fully H-covered Si(110) surface (one terminal H per first-layer Si), band of the Si-H stretch of SiH bonded to three Si (one mode per cell) at the reacting site before the step Si-H* + HfCl4 → Si-HfCl3* + HCl, 1.3 nm² cell
functional: r2SCAN+rVV10
wave number (harmonic): 2145 1/cm
anharmonic frequency (Morse estimate): 2065 1/cm
harmonic frequency of the deuterated isotopologue (D replacing H): 1542 1/cm

α-cristobalite SiO2(101) with 4.9 single silanols per nm², band of the bend of OH bonded to Hf and Si (mixed with the bend of OH bonded to Si; motion of the slab's own bonds; the higher in wavenumber of 2 such; 2 modes per cell) at the reacting site before the step Hf-O-H* + ZrCl4 → Hf-O-ZrCl3* + HCl (earlier: HfCl4 binds at O-H and loses Cl as HCl, then H2O replaces the grafted group's Cl with OH, releasing HCl (three times)), 1.6 nm² cell
functional: rev-vdW-DF2
remark: such values missed their lab check in r2SCAN+rVV10
mean harmonic wavenumber weighted by IR intensity: 981 1/cm